Calculated properties

Compound, Case, Theory, Remark, Result
the reaction H2O2* → OOH* + H* on Ir(111) precovered with 2.5 Me-amd per nm², "1.61 nm² cell, Me-amd: N,N'-dimethylacetamidinate", rev-vdW-DF2, this method missed its lab check on clean surfaces' barriers; an adsorbed state may be short-lived, reverse activation barrier from the separately adsorbed products 0.54 eV
dissociation of adsorbed N2O into adsorbed N2 and O on Cl-precovered Mo(110) (8.9 Cl atoms per nm²), 1.12 nm² cell, r²SCAN+rVV10//rev-vdW-DF2, "the same calculation in rev-vdW-DF2 missed its lab check on clean surfaces' barriers; the layer rearranges into a higher form than its reference, and a lower one may exist; the barrier may be far too high, as the path may not begin at the reactant's lowest pose", reverse activation barrier from the separately adsorbed products 3.37 eV
surface reaction Si3H8* → SiH3SiH2* + SiH3* on CoSi(100) (Co/Si termination) precovered with 0.6 iPr-dad/nm², "1.56 nm² cell, iPr-dad: 1,4-diisopropyl-1,4-diazabutadiene", optB88-vdW//rev-vdW-DF2, the same calculation in rev-vdW-DF2 missed its lab check on clean surfaces' barriers, reverse activation barrier from the separately adsorbed products 0.86 eV; energy of the transition state relative to the gas-phase reactant -2.87 eV
HCOOH* → HCO* + OH* over Ru(0001) precovered with acetylacetonate at 2.5 nm⁻², "1.59 nm² cell, acac: acetylacetonate", rev-vdW-DF2, this method missed its lab check on clean surfaces' barriers; an adsorbed state may be short-lived, reverse activation barrier from the separately adsorbed products 0.92 eV
the reaction N2H4* → 2 NH2* on Rh(211) precovered with 1.7 hfac per nm², "1.78 nm² cell, hfac: hexafluoroacetylacetonate", rev-vdW-DF2, this method missed its lab check on clean surfaces' barriers; the layer has a lower arrangement that the search missed; the search may have missed a lower arrangement of the layer, reverse activation barrier from the separately adsorbed products 2.24 eV
the reaction SiCl4* → SiCl3* + Cl* on Si-terminated Mo3Si(110) precovered with 11.8 N per nm², 1.35 nm² cell, RPBE//rev-vdW-DF2, "the surface itself rearranges; the layer rearranges into a higher form than its reference, and a lower one may exist; the layer rearranges into a lower form than its reference; the layer has a lower arrangement that the search missed; counts from the reactant's rearranged layer; may include a further rebuilding of the surface", reverse activation barrier from the separately adsorbed products 2.19 eV